Within r2SCAN with spin–orbit coupling, tetragonal BiPr$_2$N (space group P4/nmm, No. 129) (remark: The undoped crystal's own electrons and holes change the coefficient by 10 μV/K or more up to 10²⁰ per cm³ at 300 K, up to 10²¹ at 600 K and up to 10²¹ at 900 K, and the second set's often at heavier doping and lower temperature too. Those values, of which some even have their sign reversed, hang on the overlap, and on giving electrons and holes the same relaxation time. r2SCAN can close a real gap. In the DFT code and without spin-orbit coupling, HSE06 gives these bands no gap) is found to have a S$_{undoped}$(300 K) with DOS scattering of -7 uV/K, a S$_{undoped}$(600 K) with DOS scattering of -7 uV/K and a S$_{undoped}$(900 K) with DOS scattering of -9 uV/K. monoclinic Bi$_4$Ba$_7$O (space group C2/m, No. 12) was studied in HSE06 with spin–orbit coupling, where its S$_{undoped}$(600 K) with DOS scattering equals -876 uV/K and its S$_{undoped}$(900 K) with DOS scattering equals -580 uV/K.